Computed values

Within r²SCAN+rVV10, a (101)-oriented SrHfSnS₄ surface in Pnma, #62 (remark: perhaps lowered by a distortion) is found to have a surface energy γ of 0.56 J/m^2. Fe₄Co₃Ni in Im3̄m, #229 was studied in r²SCAN, where its average volume per atom equals 11.4 Å3/atom. Within r²SCAN+rVV10, K₃C₄S in R3̄m, #166 is found to have a minimum plasma energy ħω_p over all directions of 0.02 eV, a largest principal value of the plasma frequency tensor of 2.88 eV, a plasma frequency for light polarized along a of 2.88 eV, a Drude plasma frequency for E ∥ b of 2.88 eV, a plasma energy along the c direction of 0.02 eV and an rms Fermi velocity of 5.84 10⁵ m/s. a (311̄)-oriented Zr₅Mo surface in C2/m, #12 was studied in r²SCAN, where its work function Φ equals 3.53 eV. a (111)-oriented ScMnNi₂ surface in P4/mmm, #123 was studied in r²SCAN, where its work function Φ equals 3.91 eV. VFeCoBe in F-43m (temperature: 300, mass of: Be, mass: 4.5) was studied in Boltzmann equation in the hybrid HSE06, with Be's mass set to 4.5, where its wave-like tunneling fraction of κL at 300 K from the HSE06 Boltzmann transport equation with one element's atomic mass altered equals 0.00 %, its relative contribution of four-phonon processes to the scattering of heat-carrying modes at 300 K, from the HSE06 Boltzmann transport equation with the atomic mass of one element modified equals 10.0 %, its Λ50% of κL accumulation (300 K, BTE, HSE06, one element's mass changed) equals 209.2 nm, its lattice thermal conductivity along the a axis at 300 K from the Boltzmann transport equation using HSE06, with the mass of one element altered equals 190.03 W/m-K, its b-axis lattice thermal conductivity κ_lat at 300 K with mass substitution on one element (HSE06, phonon BTE) equals 190.03 W/m-K and its c-axis lattice thermal conductivity κl at T = 300 K from Boltzmann transport with the HSE06 hybrid functional and a modified mass for one element equals 190.03 W/m-K. Within r²SCAN+rVV10, InGa₂As₃ in I4̄m2, #119 is found to have a B0 of 69 GPa. Within r²SCAN+rVV10, the (201) surface of Mg8GeSb in P4mm is found to have a surface energy γ of 0.81 J/m^2. Within Meep, on r²SCAN with the gap of HSE06, scheelite hafnium germanate is found to have a wire-grid polarizer extinction ratio at 193 nm of 2.0 dB and a transmission of the wire grid at 193 nm of 82 %. Within r²SCAN+U, CuTcO4 in P3121 is found to have a crystal density of 3.77 g/cc and a formation energy with respect to competing phases of 20 meV atom⁻¹. When MnCoSb (F-43m) is measured, the saturation moment per atom is 1.33 μB (C1b). Within r²SCAN, half-Heusler MnCoSb in F-43m is found to have a highest magnetic moment on any atom of 3.68 Bohr magnetons, a net magnetization of 0.73 T, a magnitude of the spin polarisation P at the Fermi energy of 68 % and an energy gain of the FM state over the most stable alternative spin configuration of 25 meV per magnetic atom. Sn2WS2 in P-6m2 was studied in r²SCAN, where its rms Fermi velocity equals 11.89 10⁵ m/s, its plasma frequency for light polarized along a equals 8.13 eV, its Drude plasma frequency for E ∥ b equals 8.13 eV and its plasma energy along the c direction equals 1.37 eV. Within Boltzmann equation in r²SCAN+U, HfV₃O₈ in Pc, #7 (temperature: 300) is found to have a r2SCAN+U average phonon linewidth-to-frequency ratio at 300 K of 2.0 % and a κC/(κP + κC) at T = 300 K (r2SCAN+U phonon BTE) of 17.00 %. YRh(BO₃)₂ in R3̄, #148 was studied in r²SCAN, where its net magnetic moment μ equals 0.00 μB/atom. TiSiTe in P4/nmm, #129 was studied in GGA-PBEsol, where its 300 K resistivity of 8-nm-wide square nanowires calculated with spin-orbit interaction equals 84.3 uOhm cm. a (100)-oriented MgBe₄Se₅ surface in P2₁, #4 was studied in r²SCAN+rVV10, where its surface energy γ equals 0.60 J/m^2.